Simulation summary

Q: What does r2SCAN+rVV10 give for BrF3 adsorbed on α-cristobalite SiO2(101) with 4.9 single silanols per nm² (coverage 0.61 per nm², intact) (remark: this method missed its lab check)?
A: The adsorption energy, negative when adsorption is favourable is -0.90 eV.